Be-substituted wurtzite ZnO (25% cation-site substitution), stress-free, one quasi-random Zn36Be12O48 cell by r2SCAN+rVV10 → effective coordination of Zn atoms 4.0, d$_{mean}$(Zn), bond length 1.958 Å, effective coordination of Be atoms 3.9, d$_{mean}$(Be), bond length 1.686 Å, effective coordination of O atoms 3.4, d$_{mean}$(O), bond length 1.843 Å
vacancy-compensated Sb-doped Pca2₁ Hf$_{0.5}$Zr$_{0.5}$O$_2$, Sb on 6.25% of cation sites and vacancies on 1.56% of O sites, stress-free, one quasi-random Hf15Zr15Sb2O63 cell by HSE06 hybrid DFT (remark: not checked against measurements) → orientationally averaged ε$_∞$ 4.65
amorphous SiO2 with 4.1 OH per nm², reaction O-H* + MoCl5 → O-MoCl4* + HCl at a full inhibitor layer of pinacolborane (bound by HBpin + H* → BC6H12O2* + H2; 2.8 per nm²), 1.45 nm² cell, gas at 10 Pa by transition-state theory on optB88-vdW//r2SCAN+rVV10 (remark: not checked against measurements; one patch of a glass that a learned potential made; the reference layer relaxed to a lower form; the slab has a lower form; with estimated vibrations) → log10 of the site-normalized net reaction rate in s⁻¹ at 250 °C, with competing channels neglected -16.1, log10 of the site-normalized net reaction rate in s⁻¹ at 400 °C, with competing channels neglected -12.6, log10 of the site-normalized net reaction rate in s⁻¹ at 550 °C, with competing channels neglected -10.4
bismuth copper sulfide (Bi$_7$Cu$_4$S$_{12}$) (#12), r2SCAN structure, axes b < c < a by LAK → resistivity-mean free path product ρλ in the constant-λ approximation (from the orientationally averaged conductivity) 87.7 ×10⁻¹⁶ Ω m²
a-In-Ga-O (In:Ga = 1:5) containing an F_i defect, at a site where it rests at charge -1 as a fluoride ion, with F bonded to Ga at 2.03 Å, Ga at 2.09 Å, Fermi level at the conduction band minimum, against ½F2 by DD-PBE0 (remark: a learned potential made the glass; not checked against measurements; one site in one model) → charged-state formation energy (q = -1) -3.71 eV
bond scission of adsorbed CH$_3$NC(CH$_3$)O that gives CH$_3$C(O)NCH$_2$* and H* on nickel (111) by RPBE//rev-vdW-DF2 (remark: not checked against measurements) → energy of reaction with all species adsorbed separately 0.29 eV
isolated F⁰–Mo⁰ atom pair, lowest electronic state found, classical scattering by the repulsive part of the potential, by centre-of-mass energy by scalar-relativistic MP2 (remark: not checked against measurements) → momentum-transfer cross section at 100 eV 2.67 Å², momentum-transfer cross section at 300 eV 1.63 Å², momentum-transfer cross section at 1000 eV 0.850 Å²
monoclinic HfO2 (P21/c), interstitial Fe, charge +2, spin 2, about Ci symmetry by r2SCAN on HSE06 geometries → net unpaired spin on all iron atoms combined 3.54 electrons, net unpaired spin on all hafnium atoms combined -0.04 electrons, net unpaired spin on all oxygen atoms combined 0.50 electrons
Al self-diffusion along the coherent interface of Al(111) with Ti-terminated TiN(111), matched at 1:1 surface cells, rotated by 0°, TiN strained by -5.6% and -5.6% by RPBE (remark: the same calculation in r2SCAN missed its lab check; an idealized interface; may depend on the cell's width; the saddle lies below the minimum in this method, so it's no true barrier) → Al self-interstitial E$_m$ ∥ [-101] -0.15 eV, Al self-interstitial E$_m$ ∥ [1-21] -0.15 eV
intermediate minimum on the potential energy surface for the gas-phase ligand exchange AlCl3 + BH3 → AlHCl2 + BH2Cl, singlet, both breaking and forming bonds present by PBE0-D3(BJ)//ωB97X-D3(BJ) (remark: not checked against measurements) → enthalpy change from the free reactants at 298 K -93.4 kJ/mol
hydrolysis of the Si–H bond of the silicon cluster model SiH(SiH$_3$)$_2$-H in water, 1 further explicit water, in pure water, direct path with no adduct by PBE0-D3(BJ)/SMD//B3LYP-D4 (remark: this method missed its lab check) → Gibbs free energy of the reactant complex relative to the separated reactants at 25 °C 18.5 kJ/mol, relative Gibbs free energy of the TS for Si–O formation, Si–H cleavage and 2 H transfers at 25 °C (separated reactants = 0) 152.5 kJ/mol, ΔG of the product complex vs. separated reactants (25 °C) -19.4 kJ/mol
low-density non-crystalline InGaZnO$_4$ (mass density 5.53 g/cm³), Zn atom (bonded to 4 O; 3.47 Å from the defect) at an O vacancy holding two H (charge +2; as one H on metal and a hydroxyl; the missing O was bonded to 2 In, 1 Ga and 1 Zn; nearest metals Ga at 1.7 Å, Zn at 2.0 Å, In at 2.6 Å, In at 2.9 Å and Ga at 3.1 Å) by LAK on r2SCAN geometries (remark: such values missed their lab check; a learned potential made the glass; the sign means little, as η is near 1) → ⁶⁷Zn NMR quadrupolar coupling parameter C_Q 22.1 MHz
LuNi2Si2 (I4/mmm), (111) top surface, current along [1-10], single crystal with fully diffuse surfaces by r2SCAN + a Boltzmann size-effect model (remark: not checked against measurements; its bulk resistivity comes from a calculation that missed its lab check) → resistivity of a 5 nm wide square wire at 295 K 41.2 μΩ-cm, resistivity of a 10 nm wide square wire at 295 K 31.2 μΩ-cm, resistivity of a 20 nm wide square wire at 295 K 25.9 μΩ-cm
TiO(C$_3$H$_2$O$_4$)(OH)$_2$²⁻ ion in water solution, distorted square pyramidal, singlet, ligand bound by 2 carboxyl O; ligand, in any protonation state: malonate by B3LYP-D4/C-PCM with no outer waters → bond length r(O-H) at the H bearing the most positive charge 0.969 Å, E$_{ZPE}$ 215.7 kJ/mol, Ti coordination number 5
gas-phase reaction Sc(Me-amd)Cp2 → Sc(CH3)Cp2 + CH3NCNCH3, Me-amd: N,N'-dimethylacetamidinate by PBE0-D3(BJ) (remark: not checked against measurements) → Δ$_r$H(298 K) 298.0 kJ/mol, reaction entropy at 298 K and 1 bar 200 J/(mol K)
C diffusion along the Σ9 (114)[1-10] symmetric tilt grain boundary in bcc W by RPBE (remark: the same calculation in r2SCAN missed its lab check) → sum of migration energy along [1-10] and any defect formation energy 1.63 eV, sum of migration energy along [22-1] and any defect formation energy 3.62 eV, minimum activation energy over directions, referenced to bulk diffusion 0.15 eV, activation energy in the easiest direction minus the bulk value, plus the segregation energy -2.74 eV
gaseous Zr(OEt)3, name: triethoxozirconium by ωB97M-V//ωB97X-D3(BJ) → Zr 4d weight in the hole orbital created by vertical ionization 62 %, Zr 5s weight in the hole orbital created by vertical ionization 35 %, root-mean-square radius of the orbital emptied on vertical ionisation 1.7 Å
amorphous Ta$_2$O$_5$ with 4.7 OH/nm², reaction O-H* + Ru(PhEt)(Et-chd) → O-Ru(PhEt)(Et-chd·H)* (Ru(PhEt)(Et-chd) = (1-ethyl-1,4-cyclohexadiene)(ethylbenzene)ruthenium), 1.27 nm² cell by rev-vdW-DF2//r2SCAN+rVV10 (remark: r2SCAN+rVV10 missed its lab check on barriers; a lower path may exist; a structure isn't fully relaxed; one patch of a glass that a learned potential made; the slab has a lower form) → E$_a$ from the adsorbed state 0.66 eV, transition-state level, with the zero of energy at the separated reactants -0.60 eV
amorphous oxide with a metal composition of In:Ga:Zn = 1:3:2, Ga atom (bonded to 4 O at 1.82 to 1.90 Å) (the higher in coupling of 2 such), defect-free, quenched sample 1 by HSE06 on r2SCAN geometries (remark: such values missed their lab check; a learned potential made the glass) → ⁷¹Ga quadrupole coupling constant (C_Q) 27.7 MHz
SiHF$_3$(a) → SiF$_3$(a) + H(a) on the Si-terminated (111) face of TiSi$_2$, Strukturbericht C54 by harmonic transition-state theory on optB88-vdW//rev-vdW-DF2 (remark: the same calculation in rev-vdW-DF2 missed its lab check on barriers; DFT didn't follow the whole path) → log10 of the site-normalized backward rate constant in s⁻¹ at unit coverages, 300 °C 5.2, log10 of the reactive sticking probability at 300 °C -4.6
elementary step CCN* → C2* + N* at the Al/Rh-terminated (110) surface of RhAl by optB88-vdW//rev-vdW-DF2 (remark: not checked against measurements) → energy of reaction with all species adsorbed separately -0.10 eV
SiO$_2$ on (001) silicon, O atom (bonded to 1 Si at 1.55 Å; 2.9 Å from the defect's centre; 3.7 Å into the amorphous SiO2 from the interface) at a Si dangling bond (backed by three O) with added O (charge -1; 3.0 Å into the amorphous SiO2 from the interface) in a stack by HSE06 ΔSCF (remark: atoms' shifts narrowly missed their lab check; one small model of the interface; a bond of the stack has broken) → defect-induced shift in the O 1s binding energy of the same atom -4.16 eV
Al_Hf substitution in the TaN(001)/amorphous HfO$_2$/TaN(001) sandwich, 2.4 Å from the electrode's outer plane at interface 1, at a site bonded to 1 N + 6 O, 8.0×10¹³ per cm² by HSE06 hybrid DFT (remark: one site in one model; includes another atom's leaving its site; includes a wider rearrangement of the stack; a hybrid's energy for a metal is a doubtful reference; not checked against measurements) → E$_f$ at the electrode Fermi level, relative to fcc Al and hcp Hf 0.42 eV
cubic In$_2$O$_3$, F$_\text{O}$-Mg$_\text{In}$, in its lowest form at each charge by HSE06 hybrid DFT (remark: the supercell may bias an open shell's anisotropy; not checked against measurements) → Fermi level above E$_V$ at which the stable charge state changes between +1 and 0, for a hydrostatic volume change of -1.5% 0.325 eV, Fermi level above E$_V$ at which the stable charge state changes between +1 and 0, for a hydrostatic volume change of +1.5% 0.378 eV, defect level (+1/0) above E$_v$ with -2% biaxial strain in the (001) plane, in the energetically preferred orientation 0.358 eV, defect level (+1/0) above E$_v$ with +2% biaxial strain in the (001) plane, in the energetically preferred orientation 0.378 eV, defect level E(+1/0) − E$_v$ in the most stable orientation, uniaxially stressed along [110] to -1% strain 0.344 eV, defect level E(+1/0) − E$_v$ in the most stable orientation, uniaxially stressed along [110] to +1% strain 0.355 eV
NiAl (Pm-3m), free-standing 1.29 nm thick (100) film, 9 atomic layers, both faces Al-terminated, with 6.1 Cl atoms/nm² adsorbed in an ordered layer on the top face, 300 K, current along [011] by r2SCAN meta-GGA (remark: not checked against measurements) → G$_{ball}$/W 14.9 G₀/nm, G$_{ballistic}$/A 0.899 ×10¹⁵ S/m², ballistic G/A as a fraction of the bulk value 0.874, conductivity normalised by its bulk value at the same constant τ 0.758, G$_{bal}$/G$_{bal}$,clean along the same crystal direction 0.950
isolated Cr⁰–Mo⁰ atom pair, lowest electronic state found by scalar-relativistic r2SCAN → energy of the second-lowest electron configuration found relative to the lowest at r = 0.3 Å 0.88 eV, energy of the second-lowest electron configuration found relative to the lowest at r = 0.35 Å 0.07 eV, energy of the second-lowest electron configuration found relative to the lowest at r = 0.4 Å 0.06 eV, energy of the second-lowest electron configuration found relative to the lowest at r = 0.45 Å 0.71 eV, energy of the second-lowest electron configuration found relative to the lowest at r = 0.5 Å 0.77 eV, energy of the second-lowest electron configuration found relative to the lowest at r = 0.6 Å 0.05 eV
single S atom adsorbed on the fcc Al(111) surface in each periodic cell, 111 Å² surface cell by LAK + Boltzmann transport (remark: the same calculation in r2SCAN missed its lab check) → surface diffuseness 1 − p (0 = fully specular) 0.636, resistivity size-effect coefficient per surface, Δρ × t, thick-film limit 6.14 μΩ cm nm, per-defect diffuse scattering cross section 17.6 Å², defect contribution to resistivity times film thickness, relative to the clean surface and normalized to 1 defect/nm² 1.70 μΩ cm nm
gas-phase reaction GaH3(AsH3) → GaH3 + AsH3 by ωB97M(2)//PBE0-D3(BJ) (remark: this method missed its lab check) → bond dissociation enthalpy at 298 K 38.4 kJ/mol
bare Mo(110) surface, MoCl5 adsorbed on a full inhibitor layer of N,N-dimethylaniline (bound by PhNMe2 → C8H10N* + ½ H2; 2.0 per nm²), less one molecule per cell,, 1.54 nm² cell by optB88-vdW//r2SCAN+rVV10 (remark: not checked against measurements) → adsorption energy for molecular (undissociated) adsorption, negative if favorable -6.14 eV
a-Si$_3$N$_4$ with 4.3 NH$_2$/nm² and 4.3 NH/nm², SiH4 adsorbed, 1.16 nm² cell by transition-state theory on ωB97M-V//r2SCAN+rVV10 (remark: not checked against measurements; one patch of a glass that a learned potential made; the slab has a lower form) → activation energy for molecular desorption from the Arrhenius equation at 250 °C 0.31 eV, common logarithm of k$_{des}$ in s⁻¹ for the molecularly adsorbed species leaving intact at 150 °C 11.0, common logarithm of k$_{des}$ in s⁻¹ for the molecularly adsorbed species leaving intact at 250 °C 11.7, common logarithm of k$_{des}$ in s⁻¹ for the molecularly adsorbed species leaving intact at 350 °C 12.2, common logarithm of k$_{des}$ in s⁻¹ for the molecularly adsorbed species leaving intact at 450 °C 12.5
gas-phase reaction ZrMe4 + H2S → ZrMe3(SH) + CH4 by ωB97M(2)//PBE0-D3(BJ) (remark: not checked against measurements; the barrier from the reactants' complex may be much higher) → enthalpy of activation at 298 K (one step, relative to separated reactants) 22.4 kJ/mol
gas-phase reaction Si(CH3)2(N(CH3)2)2 + cyclo[NHSiH2NHSiH2] → Si(CH3)2(N(CH3)2)(NHSiH2NHSiH2N(CH3)2), second reactant: a molecular model of a silazane ring of two Si; surface modeled: silicon nitride by ωB97X-D3(BJ) (remark: a structure keeps a stray imaginary mode) → molar activation entropy from infinitely separated reactants along the singlet reaction path at 1 bar and 298 K -223.6 J/(mol K), zero-point energy of the singlet transition state relative to the separated reactants 14.9 kJ/mol